DFT results

r2SCAN+rVV10 gives GeSiTe₃ (P-31m) a layer thickness between outermost nuclei of 3.75 Å, a layer strain when freed of -0.2 %, a layer spacing in the crystal of 7.08 Å and a shortest contact between layers of 3.91 Å.

r2SCAN+rVV10 gives MoSe₂ (molybdenum diselenide) (P6₃/mmc) a layer thickness between outermost nuclei of 3.31 Å, a layer strain when freed of -0.2 %, a layer spacing in the crystal of 6.61 Å and a shortest contact between layers of 3.81 Å.